DFT results

Q: What does rev-vdW-DF2 on r²SCAN+rVV10 geometries give for the reaction Si-N + HBr → Si-Br + H-N of one molecule with one Si-N bond in SiOCN (amorphous, 11 at% H, model formula Si40O40N18C10H14) (one representative 1.73 Å bond, attacked Si coordinated by 3 O and 1 N, leaving N by 3 Si at 115° and 122° to that bond) (remark: not checked against measurements; the glass is a bond-switching model)?
A: The energy of the unreacted molecule adjacent to the bond vs. the isolated molecule and guest-free glass is -0.44 eV.